The reaction O-AlMe2* + H2O → O-AlMe(OH)* + CH4 (co-reactant's ligand exchange; following O-H* + AlMe3 → O-AlMe2* + CH4; the grafted Al is bonded to two O and one OH of the surface) on monoclinic HfO2(001) hydroxylated to 7.6 bridging OH/nm² (1.06 nm² supercell) was studied in transition-state theory on r2SCAN+rVV10 (remark: this method missed its lab check on barriers; the barrier may be largely the molecule's release from another site), where its log10 of the reaction rate per free site (s⁻¹) from the gas phase at 1 Torr and 200 °C equals 1.8, its log10 of the reaction rate per free site (s⁻¹) from the gas phase at 1 Torr and 300 °C equals 1.8, its log10 of the reaction rate per free site (s⁻¹) from the gas phase at 1 Torr and 400 °C equals 1.8, its base-10 log of the elementary-step rate constant, in s⁻¹, from the adsorbed initial state at 100 °C equals -0.8, its base-10 log of the elementary-step rate constant, in s⁻¹, from the adsorbed initial state at 200 °C equals 2.1 and its base-10 log of the elementary-step rate constant, in s⁻¹, from the adsorbed initial state at 300 °C equals 4.0. The ligand transfer F* + SnCl4 → Cl* + SnFCl3, which hands Cl to a top Hf atom (originally bonded to 6 F) on HfF4(100) (1.52 nm² surface cell) was studied in transition-state theory on r2SCAN+rVV10 (remark: this method missed its lab check on barriers; a higher saddle may lie on the way; the products lie above the transition state), where its log10 of the reaction rate per free site (s⁻¹) from the gas at 1 Torr and 150 °C equals 3.0, its log10 of the reaction rate per free site (s⁻¹) from the gas at 1 Torr and 250 °C equals 2.4, its log10 of the reaction rate per free site (s⁻¹) from the gas at 1 Torr and 350 °C equals 2.0, its log10 of the kinetic constant in s⁻¹ for the adsorbed molecule passing over the barrier at 150 °C equals 6.5, its log10 of the kinetic constant in s⁻¹ for the adsorbed molecule passing over the barrier at 250 °C equals 7.6 and its log10 of the kinetic constant in s⁻¹ for the adsorbed molecule passing over the barrier at 350 °C equals 8.3. The reaction Ge-O-H* + ZnEt2 → Ge-O-ZnEt* + C2H6 (next cycle's ligand exchange; following O-H* + GeCl4 → O-GeCl3* + HCl and then O-GeCl3* + H2O → O-GeCl2(OH)* + HCl and then O-GeCl2(OH)* + H2O → O-GeCl(OH)2* + HCl and then O-GeCl(OH)2* + H2O → O-Ge(OH)3* + HCl; the grafted Ge is bonded to one O of the surface) on (101) face of α-cristobalite (SiO2) bearing 4.9 single silanols (≡Si–OH) per square nanometre (1.63 nm² supercell) was studied in transition-state theory on r2SCAN+rVV10 (remark: this method missed its lab check on barriers), where its log10 of the reaction rate per free site (s⁻¹) from the gas phase at 1 Torr and 100 °C equals 1.3, its log10 of the reaction rate per free site (s⁻¹) from the gas phase at 1 Torr and 200 °C equals 1.1, its log10 of the reaction rate per free site (s⁻¹) from the gas phase at 1 Torr and 300 °C equals 1.1, its log10 of the reaction rate per free site (s⁻¹) from the gas phase at 1 Torr and 400 °C equals 1.0, its base-10 log of the elementary-step rate constant, in s⁻¹, from the adsorbed initial state at 100 °C equals 3.2 and its base-10 log of the elementary-step rate constant, in s⁻¹, from the adsorbed initial state at 200 °C equals 5.2. Within transition-state theory on HSE06-D3(BJ)//r2SCAN+rVV10, the etch step Br2(g) → Br (on a further Ge) + Br (on the site's own Ge), with the surface's Ge-Ge and Ge-Ge (the named bond) parted, and Ge-H formed (the first reaction of Br2 near the Ge-Ge back bond of (*Ge)3GeH) on Ge(111), with one H on each top Ge atom (1.25 nm² cell) (remark: r2SCAN+rVV10 missed its lab check on barriers; a lower path may exist; another bond may react more easily) is found to have a log10 of the reaction rate per free site in s⁻¹ from the gas phase at 1 Torr and 25 °C of -4.8, a log10 of the reaction rate per free site in s⁻¹ from the gas phase at 1 Torr and 250 °C of -1.4, a log10 of the reaction rate per free site in s⁻¹ from the gas phase at 1 Torr and 600 °C of 0.5, a log base 10 of the per-second reaction rate constant of the adsorbed species at 25 °C of -1.1, a log base 10 of the per-second reaction rate constant of the adsorbed species at 250 °C of 5.1 and a log base 10 of the per-second reaction rate constant of the adsorbed species at 600 °C of 8.5. Within transition-state theory on HSE06-D3(BJ)//r2SCAN+rVV10 with a ωB97M-V cluster correction, the etch step (*Si)(*SiH)2Si• + NF3(g) → (*Si)(*SiH)2SiF + NF2(g) (the dangling bond taking F from NF3) on (110)-oriented silicon in which every top surface atom carries one H atom (1.25 nm² surface cell) (remark: r2SCAN+rVV10 missed its lab check on barriers; semilocal DFT tends to lower or remove radicals' barriers) is found to have a log10 of the reaction rate per free site in s⁻¹ from the gas phase at 1 Torr and 25 °C of -1.1, a log10 of the reaction rate per free site in s⁻¹ from the gas phase at 1 Torr and 250 °C of 0.8, a log10 of the reaction rate per free site in s⁻¹ from the gas phase at 1 Torr and 600 °C of 2.0 and a log base 10 of the per-second reaction rate constant of the adsorbed species at 25 °C of 8.1. Within transition-state theory on r2SCAN+rVV10, the reaction SiH2Cl2(g) + NH2* → NH(SiH2Cl)* + HCl(g) (exchange with a surface group; the two bonds swap partners) at a surface In atom on H-precovered InN(0001), reaction site excepted (θ_H = 0.75 ML, neighbouring In site occupied by H, cell area 1.30 nm²) (remark: not checked against measurements; a higher saddle may lie on the way; the products lie above the transition state; the saddle may be that of another motion; the surface rearranged as it relaxed) is found to have a log10 of the reaction rate per free site in s⁻¹ from the gas at 1 Torr and 400 °C of 3.4, a log10 of the reaction rate per free site in s⁻¹ from the gas at 1 Torr and 550 °C of 3.3, a log10 of the reaction rate per free site in s⁻¹ from the gas at 1 Torr and 700 °C of 3.3, a base-10 logarithm of the rate constant (s⁻¹) at 400 °C, with an intermediate as the initial state of -0.6, a base-10 logarithm of the rate constant (s⁻¹) at 550 °C, with an intermediate as the initial state of 2.1 and a base-10 logarithm of the rate constant (s⁻¹) at 700 °C, with an intermediate as the initial state of 3.9. Within transition-state theory on rev-vdW-DF2//r2SCAN+rVV10, the ligand transfer F* + HBr → Br* + HF, which hands Br to a top Al atom (originally bonded to 4 F and 2 O) on amorphous-phase AlOF (1.39 nm² surface cell) (remark: r2SCAN+rVV10 missed its lab check on barriers; a higher saddle may lie on the way; one site of one small amorphous model; the barrier may be largely the molecule's release from another site; the products lie above the transition state; the starting site has a lower form) is found to have a log10 of the reaction rate per free site (s⁻¹) from the gas at 1 Torr and 150 °C of -2.2, a log10 of the reaction rate per free site (s⁻¹) from the gas at 1 Torr and 250 °C of -1.4, a log10 of the reaction rate per free site (s⁻¹) from the gas at 1 Torr and 350 °C of -0.9, a log10 of the kinetic constant in s⁻¹ for the adsorbed molecule passing over the barrier at 150 °C of 3.4, a log10 of the kinetic constant in s⁻¹ for the adsorbed molecule passing over the barrier at 250 °C of 5.1 and a log10 of the kinetic constant in s⁻¹ for the adsorbed molecule passing over the barrier at 350 °C of 6.3. Within transition-state theory on HSE06-D3(BJ)//r2SCAN+rVV10 with a ωB97M-V cluster correction, the reaction N-H* + SiH3Cl → N-SiH3* + HCl (first ligand exchange) on (0001) surface of β-Si3N4 covered with NH2 (6.0 nm⁻²) and NH (6.0 nm⁻²) (1.50 nm² supercell) (remark: r2SCAN+rVV10 missed its lab check on barriers; the products lie above the transition state) is found to have a log10 of the reaction rate per free site (s⁻¹) from the gas phase at 1 Torr and 100 °C of 0.0, a log10 of the reaction rate per free site (s⁻¹) from the gas phase at 1 Torr and 200 °C of 0.2, a log10 of the reaction rate per free site (s⁻¹) from the gas phase at 1 Torr and 300 °C of 0.4 and a log10 of the reaction rate per free site (s⁻¹) from the gas phase at 1 Torr and 400 °C of 0.5. Within transition-state theory on ωB97M-V//r2SCAN+rVV10, the ligand transfer F* + GeCl4 → Cl* + GeFCl3, which hands Cl to a top Sn atom (originally bonded to 6 F) on SnF4(001) (1.65 nm² cell) (remark: r2SCAN+rVV10 missed its lab check on barriers) is found to have a log10 of the reaction rate per free site (s⁻¹) from the gas at 1 Torr and 150 °C of -7.6, a log10 of the reaction rate per free site (s⁻¹) from the gas at 1 Torr and 250 °C of -6.1, a log10 of the reaction rate per free site (s⁻¹) from the gas at 1 Torr and 350 °C of -5.0, a log10 of the kinetic constant in s⁻¹ for the adsorbed molecule passing over the barrier at 150 °C of -0.3, a log10 of the kinetic constant in s⁻¹ for the adsorbed molecule passing over the barrier at 250 °C of 2.0 and a log10 of the kinetic constant in s⁻¹ for the adsorbed molecule passing over the barrier at 350 °C of 3.5. Within transition-state theory on ωB97M-V//r2SCAN+rVV10, the reaction O-SnMe3* + H2O → O-SnMe2(OH)* + CH4 (co-reactant's ligand exchange; following O-H* + SnMe4 → O-SnMe3* + CH4; the grafted Sn is bonded to one O of the surface) on hydroxylated rutile SnO2(110) with terminal OH at 4.7 nm⁻² and bridging OH at 4.7 nm⁻² (1.29 nm² surface cell) (remark: r2SCAN+rVV10 missed its lab check on barriers; other bonds change too; sensitive to the slab's thickness) is found to have a log10 of the reaction rate per free site in s⁻¹ from the gas at 1 Torr and 100 °C of -12.2, a log10 of the reaction rate per free site in s⁻¹ from the gas at 1 Torr and 200 °C of -9.3, a log10 of the reaction rate per free site in s⁻¹ from the gas at 1 Torr and 300 °C of -7.5, a log10 of the reaction rate per free site in s⁻¹ from the gas at 1 Torr and 400 °C of -6.2, a log10[k(100 °C)/s⁻¹], starting from the adsorbed state of -9.5 and a log10[k(200 °C)/s⁻¹], starting from the adsorbed state of -5.0. Within transition-state theory on r2SCAN+rVV10, the etch step CHF3(g) → CF2 (near the surface, with no covalent bond to it) + F (on 1 Al) + H (on 1 O) (CHF3 breaking its C-F bond) on clean a-Al2O3 surface (1.11 nm² surface cell) (remark: not checked against measurements; one patch of a glass that a learned potential made; other bonds change too) is found to have a log10 of the reaction rate per free site in s⁻¹ from the gas phase at 1 Torr and 25 °C of 4.5, a log10 of the reaction rate per free site in s⁻¹ from the gas phase at 1 Torr and 250 °C of 3.4, a log10 of the reaction rate per free site in s⁻¹ from the gas phase at 1 Torr and 600 °C of 3.0, a log base 10 of the per-second reaction rate constant of the adsorbed species at 25 °C of 5.5, a log base 10 of the per-second reaction rate constant of the adsorbed species at 250 °C of 8.6 and a log base 10 of the per-second reaction rate constant of the adsorbed species at 600 °C of 10.4. The reaction GeCl2(g) + H* → GeHCl2* (insertion in a surface bond) at a surface Sn atom next to Ge on Ge(001)-2x1:H (2.56 nm² surface cell) was studied in transition-state theory on RPBE//r2SCAN+rVV10 (remark: not checked against measurements), where its log10 of the reaction rate per free site in s⁻¹ from the gas at 1 Torr and 300 °C equals -7.2, its log10 of the reaction rate per free site in s⁻¹ from the gas at 1 Torr and 400 °C equals -5.9 and its log10 of the reaction rate per free site in s⁻¹ from the gas at 1 Torr and 500 °C equals -5.0. Within transition-state theory on ωB97M-V//r2SCAN+rVV10, the reaction NH3(g) + CH3* → NH2* + CH4(g) (exchange with a surface group; the molecule's H atom bonds to the surface group's C atom, and the rest of the molecule stays on the surface) at a surface Ga atom on otherwise clean GaN(10-10) under +1.5% in-plane strain (H adsorbed on a neighbouring N atom, 1.35 nm² slab cell) (remark: not checked against measurements) is found to have a log10 of the reaction rate per free site in s⁻¹ from the gas at 1 Torr and 700 °C of 1.2, a log10 of the reaction rate per free site in s⁻¹ from the gas at 1 Torr and 900 °C of 1.3, a log10 of the reaction rate per free site in s⁻¹ from the gas at 1 Torr and 1100 °C of 1.5, a log10[k(700 °C)/s⁻¹], starting from the adsorbed state of 4.6, a log10[k(900 °C)/s⁻¹], starting from the adsorbed state of 6.1 and a log10[k(1100 °C)/s⁻¹], starting from the adsorbed state of 7.1. The reaction CH3Cl(g) → CH3* + Cl* (dissociative adsorption; CH3 goes to the C atom and Cl to the Si atom) at two bonded surface atoms (bare Si and bare C) on 4H-SiC(11-20) with all other surface sites terminated by H (1.07 nm² supercell) was studied in transition-state theory on r2SCAN+rVV10 (remark: this method missed its lab check on barriers), where its log10 of the reaction rate per free site (s⁻¹) from the gas phase at 1 Torr and 1100 °C equals 3.2, its log10 of the reaction rate per free site (s⁻¹) from the gas phase at 1 Torr and 1350 °C equals 3.4, its log10 of the reaction rate per free site (s⁻¹) from the gas phase at 1 Torr and 1600 °C equals 3.5, its base-10 log of the elementary-step rate constant, in s⁻¹, from the adsorbed initial state at 1100 °C equals 11.2, its base-10 log of the elementary-step rate constant, in s⁻¹, from the adsorbed initial state at 1350 °C equals 11.6 and its base-10 log of the elementary-step rate constant, in s⁻¹, from the adsorbed initial state at 1600 °C equals 11.9. Within transition-state theory on HSE06-D3(BJ)//r2SCAN+rVV10 with a ωB97M-V cluster correction, the etch step (*Si)Si(OH)3 + H2O(g) → *SiH + Si(OH)4(g) (H2O breaking the last Si-Si back bond; once the site has reacted with 2 H2O) on Si0.5Ge0.5(100)-(2×1), with one H on each dimer atom (at the Si that starts bonded to O at 1.63, O at 1.64, O at 1.64 and Si at 2.35 Å, whose 2.35 Å bond breaks, 1.22 nm² cell) (remark: r2SCAN+rVV10 missed its lab check on barriers; one random arrangement of the alloy) is found to have a log10 of the reaction rate per free site in s⁻¹ from the gas phase at 1 Torr and 25 °C of -14.4, a log10 of the reaction rate per free site in s⁻¹ from the gas phase at 1 Torr and 250 °C of -7.4, a log10 of the reaction rate per free site in s⁻¹ from the gas phase at 1 Torr and 600 °C of -3.6, a log base 10 of the per-second reaction rate constant of the adsorbed species at 25 °C of -9.8, a log base 10 of the per-second reaction rate constant of the adsorbed species at 250 °C of -0.5 and a log base 10 of the per-second reaction rate constant of the adsorbed species at 600 °C of 4.4. The reaction O-H* + InMe3 → O-InMe2* + CH4 (first ligand exchange) on AlN(10-10), with one OH on each top Al and one H on each top N (0.93 nm² cell) was studied in transition-state theory on r2SCAN+rVV10 (remark: this method missed its lab check on barriers), where its log10 of the reaction rate per free site in s⁻¹ from the gas at 1 Torr and 200 °C equals 4.1, its log10 of the reaction rate per free site in s⁻¹ from the gas at 1 Torr and 300 °C equals 3.3, its log10 of the reaction rate per free site in s⁻¹ from the gas at 1 Torr and 400 °C equals 2.7, its log10[k(100 °C)/s⁻¹], starting from the adsorbed state equals 6.4, its log10[k(200 °C)/s⁻¹], starting from the adsorbed state equals 7.7 and its log10[k(300 °C)/s⁻¹], starting from the adsorbed state equals 8.6. The reaction SiHCl3(g) → SiHCl2* + Cl* (dissociative adsorption; SiHCl2 goes to the Ge atom and Cl to the Ga atom) at the two atoms of one dimer (bare Ge and bare Ga) on otherwise H-terminated Ge(001)-(2×1) (2.56 nm² surface cell) was studied in transition-state theory on HSE06-D3(BJ)//r2SCAN+rVV10 (remark: r2SCAN+rVV10 missed its lab check on barriers), where its log10 of the reaction rate per free site in s⁻¹ from the gas at 1 Torr and 300 °C equals 0.6, its log10 of the reaction rate per free site in s⁻¹ from the gas at 1 Torr and 400 °C equals 0.7, its log10 of the reaction rate per free site in s⁻¹ from the gas at 1 Torr and 500 °C equals 0.8, its log10[k(300 °C)/s⁻¹], starting from the adsorbed state equals 6.2, its log10[k(400 °C)/s⁻¹], starting from the adsorbed state equals 7.1 and its log10[k(500 °C)/s⁻¹], starting from the adsorbed state equals 7.8.